DFT results

formula, case, theory, remark, "C 1s BE (vs. E_vac of the adsorbate-free surface, one-point calibration to experiment) [eV]"
amorphous SiO2 with 4.1 OH groups/nm², "C atom (in C16H41HfN4; bonded to 2 H, N and C; C-N 1.49 Å, C-C 1.51 Å; one of 3 alike) of reacted Hf(NEt2)4 (turned into C16H41HfN4 (with H from the slab, on O)), surface coverage 0.34 nm⁻²", HSE06 ΔSCF on r²SCAN+rVV10 geometries, "its lab check passed, but had no case like this; one small patch, and a learned potential made the glass; the surface is metastable, as it has a lower form; other products may be lower", 291.56